Calculated properties

According to r2SCAN+rVV10, Mo(100)/Ba₂SnO₄(001) (remark: this method failed a lab check: work of separation) has a separation work of 1.11 J/m^2.
According to r2SCAN+rVV10 with HSE06 band edges, Rh(111) deposited on AgInO₂(011̄2) (remark: this method failed a lab check: a barrier's change between two metals on one substrate) has a barrier height Φ_Bn of 0.137 eV and a barrier height Φ_Bp of 1.48 eV.
According to r2SCAN+rVV10 with HSE06 band edges, Te(101̄0) on a BaO(100) substrate has a valence band discontinuity ΔE_v (positive if higher in the film) of 0.903 eV and a conduction band discontinuity ΔE_c (positive if higher in the film) of -1.91 eV.
At the r2SCAN+rVV10 level, 1L α-In₂Se₃ (tetrahedral In down) on a VSe₂ electrode shows an energy per unit area to separate the interface into unrelaxed slabs of 0.244 J/m^2, an interface distance d of 3.46 Å, a contact work function of 5.23 eV and a vacuum level with the sheet relative to that without it of 1.25 eV.
At the r2SCAN+rVV10 level, BaMg₂Bi₂(101̄1)/cubic HfO₂(110), coincidence cell 2 shows a separation work of 0.999 J/m^2, a minimum distance across the interface d_min of 1.97 Å and an interface dipole potential step ΔV of 0.941 eV.
At the r2SCAN+rVV10 level, Ag₃Sn(100)/cubic ZrO₂(111) shows a minimum distance across the interface d_min of 2.45 Å and an interface dipole potential step ΔV of 0.322 eV.
At the r2SCAN+rVV10 with HSE06 band edges level, Fm-3m PbF2(111) on P63/mmc MoTe2(0001) shows a valence band discontinuity ΔE_v (positive if higher in the film) of -2.48 eV and a conduction band discontinuity ΔE_c (positive if higher in the film) of 1.74 eV.
According to DFT-r2SCAN, the (001) surface plane of NbMn₂Ni₉ (space group #123) has a specific surface energy of 2.3 J/m^2.
At the r2SCAN+rVV10 with HSE06 band edges level, MgI₂(011̄1) on a BaH₂(100) substrate shows a valence band discontinuity ΔE_v (positive if higher in the film) of -0.612 eV and a conduction band discontinuity ΔE_c (positive if higher in the film) of -0.357 eV.
At the a dielectric-dependent hybrid with spin–orbit coupling level, the interface of LaAlO₃ with SrSn₀.₂₅Ti₀.₇₅O₃, strained to NaTa₀.₇₅Nb₀.₂₅O₃ (001) shows a valence band discontinuity ΔE_v (positive if higher in the first layer) of 0.143 eV, a theoretical E_g(first layer) of 5.39 eV and a theoretical E_g(second layer) of 3.87 eV.
According to r2SCAN+rVV10, Ni₂Si(001)/Ta₃N₅(001) has a minimum distance across the interface d_min of 1.90 Å and an interface dipole potential step ΔV of 1.12 eV.
At the r2SCAN+rVV10 with HSE06 band edges level, SiGe(110) on a ZrGeTe₄(010) substrate shows a valence band discontinuity ΔE_v (positive if higher in the film) of 0.203 eV and a conduction band discontinuity ΔE_c (positive if higher in the film) of 0.573 eV.